Simulation summary

We ran r2SCAN+rVV10 on Y3Th5Ru8 in Pm-3m and found that its V/N is 21.1 Å3/atom.